Calculated properties

When Ge_V in cubic hafnium pyrovanadate (space group Pa-3) (site fraction 1/8) is calculated with SCAN+rVV10 (remark: doubtful: it includes the strain energy of another functional's geometry), the substitution energy is 5.5 eV.

When Si_In (site 2 of 2) in In3AgTi12 (space group P4/mmm) (site fraction 1/6) is calculated with PET-OMat-S (machine-learned potential), the substitution energy is -1.3 eV.

When Ba_La (next to 10 Ge and 2 Pt) in PtLa2Ge3 (space group Pmm2) (site fraction 1/8) is calculated with DFT (PBEsol), the substitution energy is 1.0 eV.

When In_Pd (site 1 of 4) in Sn2CuPd9 (space group P4/mmm) (site fraction 1/18) is calculated with hybrid DFT (HSE06) (remark: doubtful: it includes the strain energy of another functional's geometry), the substitution energy is -2.3 eV.

When S substituting for Cl in Hg3As2Cl2 (space group P-1) (1 in 10) is calculated with r²SCAN+D3(BJ) (remark: doubtful), the substitution energy is 1.3 eV.

When Sc substituting for Mn in hexagonal Mn3Ge (space group P63/mmc) (1 in 18) is calculated with DFT (PBEsol), the substitution energy is 0.2 eV.

We ran DFT (PBEsol) on Cl substituting for O (site 1 of 4) in LaCrO4 (space group P21/c) (1 in 16) and found that its substitution energy is 1.9 eV.

When Ni_Rh in RhIr2Mo (space group Cmcm) (site fraction 1/8) is calculated with MACE-MPA-0 (machine-learned potential), the substitution energy is 0.4 eV.